First-principles data

The etch step *GaBr + HBr(g) → *GaBr-Br + H (on 1 As), where Br is shared with Ga (HBr splitting its H-Br bond; once the site has reacted with 1 HBr) on clean (110) facet of GaAs (cell area 1.35 nm²) was studied in r2SCAN+rVV10 (remark: charges from the smooth valence density), where its sum of the Bader charges of the atoms from the gas phase (products adsorbed) equals -0.74 e. Within r2SCAN+rVV10, the etch step (*O)3SiF + HF(g) → (*O)2SiF2 + *OH (HF breaking the Si-O back bond; biaxially strained by +4%) on single-silanol-terminated (101) surface of α-cristobalite SiO2 with a hydroxyl density of 4.9 nm⁻² (cell area 1.76 nm²) (remark: charges from the smooth valence density) is found to have a total Bader charge Q of the gas-derived atoms in the TS structure of -0.10 e and a sum of the Bader charges of the atoms from the gas phase (products adsorbed) of -0.16 e.